{"compound": "Ca4Sb2S", "space_group": "I-42d", "method": "r2SCAN+D3(BJ)-ATM", "calculated widest DOS gap near the Fermi level E_F [eV]": 1.491, "calculated E_LUMO − E_HOMO [eV]": 1.491}